Calculated properties

We ran binary-encounter-Bethe (BEB) theory on G0W0 levels//ωB97X-D3(BJ) on gaseous RhF(OH) (name: fluoro(hydroxo)rhodium) (remark: not checked against measurements) and found that its total electron impact ionisation cross-section at 100 eV is 9.07 Å², its total electron impact ionisation cross-section at 200 eV is 7.85 Å², its total electron impact ionisation cross-section at 500 eV is 4.97 Å² and its total electron impact ionisation cross-section at 1000 eV is 3.11 Å².
When gaseous PbOCl (name: chlorooxolead) is calculated with binary-encounter-Bethe (BEB) theory on G0W0 levels//ωB97X-D3(BJ) (remark: not checked against measurements; too low, as an outer core shell is left out), the total electron impact ionisation cross-section at 100 eV is 8.80 Å², the total electron impact ionisation cross-section at 200 eV is 6.81 Å², the total electron impact ionisation cross-section at 500 eV is 3.92 Å² and the total electron impact ionisation cross-section at 1000 eV is 2.36 Å².
We ran binary-encounter-Bethe (BEB) theory on G0W0 levels//ωB97X-D3(BJ) on gaseous AsN (name: arsenic mononitride) (remark: not checked against measurements) and found that its total electron impact ionisation cross-section at 100 eV is 5.24 Å², its total electron impact ionisation cross-section at 200 eV is 4.04 Å², its total electron impact ionisation cross-section at 500 eV is 2.32 Å² and its total electron impact ionisation cross-section at 1000 eV is 1.39 Å².
When gaseous ScCl2(SH) (name: dichloro(sulfanyl)scandium) is calculated with binary-encounter-Bethe (BEB) theory on G0W0 levels//ωB97X-D3(BJ) (remark: not checked against measurements), the total electron impact ionisation cross-section at 100 eV is 13.8 Å², the total electron impact ionisation cross-section at 200 eV is 10.6 Å², the total electron impact ionisation cross-section at 500 eV is 6.04 Å² and the total electron impact ionisation cross-section at 1000 eV is 3.62 Å².
We ran binary-encounter-Bethe (BEB) theory on G0W0 levels//ωB97X-D3(BJ) on gaseous SOF3 (name: trifluorooxosulfur) (remark: not checked against measurements) and found that its total electron impact ionisation cross-section at 100 eV is 7.47 Å², its total electron impact ionisation cross-section at 200 eV is 6.83 Å², its total electron impact ionisation cross-section at 500 eV is 4.50 Å² and its total electron impact ionisation cross-section at 1000 eV is 2.86 Å².
When gaseous SeO2Cl (name: chlorodioxoselenium) is calculated with binary-encounter-Bethe (BEB) theory on G0W0 levels//ωB97X-D3(BJ) (remark: not checked against measurements), the total electron impact ionisation cross-section at 100 eV is 9.39 Å², the total electron impact ionisation cross-section at 200 eV is 7.71 Å², the total electron impact ionisation cross-section at 500 eV is 4.64 Å² and the total electron impact ionisation cross-section at 1000 eV is 2.84 Å².
We ran binary-encounter-Bethe (BEB) theory on G0W0 levels//ωB97X-D3(BJ) on gaseous AlEtCl2 (name: dichloro(ethyl)aluminium) (remark: not checked against measurements) and found that its total electron impact ionisation cross-section at 100 eV is 14.8 Å², its total electron impact ionisation cross-section at 200 eV is 11.3 Å², its total electron impact ionisation cross-section at 500 eV is 6.45 Å² and its total electron impact ionisation cross-section at 1000 eV is 3.86 Å².
When gaseous WOCl4(OMe2) (name: tetrachloro(dimethyl ether)oxotungsten) is calculated with binary-encounter-Bethe (BEB) theory on G0W0 levels//ωB97X-D3(BJ) (remark: not checked against measurements), the total electron impact ionisation cross-section at 100 eV is 26.7 Å², the total electron impact ionisation cross-section at 200 eV is 21.2 Å², the total electron impact ionisation cross-section at 500 eV is 12.4 Å² and the total electron impact ionisation cross-section at 1000 eV is 7.54 Å².
When gaseous PHF2 (name: difluorophosphine) is calculated with binary-encounter-Bethe (BEB) theory on G0W0 levels//ωB97X-D3(BJ) (remark: not checked against measurements), the total electron impact ionisation cross-section at 100 eV is 5.56 Å², the total electron impact ionisation cross-section at 200 eV is 4.84 Å², the total electron impact ionisation cross-section at 500 eV is 3.07 Å² and the total electron impact ionisation cross-section at 1000 eV is 1.92 Å².
When gaseous TiCl3(OH) (name: trichloro(hydroxo)titanium) is calculated with binary-encounter-Bethe (BEB) theory on G0W0 levels//ωB97X-D3(BJ) (remark: not checked against measurements), the total electron impact ionisation cross-section at 100 eV is 15.0 Å², the total electron impact ionisation cross-section at 200 eV is 11.9 Å², the total electron impact ionisation cross-section at 500 eV is 6.99 Å² and the total electron impact ionisation cross-section at 1000 eV is 4.24 Å².
When gaseous ZrCl4(NCMe) (name: (acetonitrile)tetrachlorozirconium) is calculated with binary-encounter-Bethe (BEB) theory on G0W0 levels//ωB97X-D3(BJ) (remark: not checked against measurements), the total electron impact ionisation cross-section at 100 eV is 23.8 Å², the total electron impact ionisation cross-section at 200 eV is 18.5 Å², the total electron impact ionisation cross-section at 500 eV is 10.7 Å² and the total electron impact ionisation cross-section at 1000 eV is 6.43 Å².
We ran binary-encounter-Bethe (BEB) theory on G0W0 levels//ωB97X-D3(BJ) on gaseous Lu(OH)3 (name: trihydroxolutetium) (remark: not checked against measurements) and found that its total electron impact ionisation cross-section at 100 eV is 10.2 Å², its total electron impact ionisation cross-section at 200 eV is 9.24 Å², its total electron impact ionisation cross-section at 500 eV is 6.42 Å² and its total electron impact ionisation cross-section at 1000 eV is 4.33 Å².